DFT (PBEsol) run on nickel trialuminide in C2/m, monoclinic, (010) face, d_slab = 6.9 Å finished: density of electronic states g(E) within roughly 0.2 eV on either side of the Fermi level = 0.480 states/eV per atom
DFT (PBEsol) run on Mg3Sn in Pm-3m finished: density of electronic states g(E) within roughly 0.2 eV on either side of the Fermi level = 0.403 states/eV per atom, ⟨vF⟩ = 9.546 10⁵ m/s
DFT-LDA run on FeCo, (110) film, ≈8 Å thick, Co → Al substitution at the outermost Co sites finished: density of electronic states g(E) within roughly 0.2 eV on either side of the Fermi level = 0.946 states/eV per atom, spin polarization near the Fermi level = -58.74 %, maximum spin magnetic moment on a single atom = 2.659 μ_B
DFT-LDA run on Sn in Fm-3m, (110) surface, 3.4 Å film (remark: doubtful) finished: density of electronic states g(E) within roughly 0.2 eV on either side of the Fermi level = 0.630 states/eV per atom
DFT-LDA run on Ni3Ga2Sb2 in C2/m, monoclinic, (110) face, d_slab = 7.3 Å finished: density of electronic states g(E) within roughly 0.2 eV on either side of the Fermi level = 0.510 states/eV per atom
DFT-LDA run on Si3C in R3m, rhombohedral, (11-20) face, d_slab = 16.5 Å finished: density of electronic states g(E) within roughly 0.2 eV on either side of the Fermi level = 0.224 states/eV per atom
DFT (PBEsol) run on tetragonal Fe2B in I4/mcm, (101) surface, 6.4 Å film finished: density of electronic states g(E) within roughly 0.2 eV on either side of the Fermi level = 0.838 states/eV per atom, spin polarization near the Fermi level = -35.27 %, maximum spin magnetic moment on a single atom = 2.464 μ_B
DFT (PBEsol) run on GeC3 in Imm2, orthorhombic finished: density of electronic states g(E) within roughly 0.2 eV on either side of the Fermi level = 0.015 states/eV per atom